Simulation summary

According to r²SCAN, CdBeS2 (Pna21) has a density of 4.03 g/cc, a ΔE vs. competing phases of 31 meV per atom and a crystal binding energy relative to isolated atoms of 3.68 eV per atom.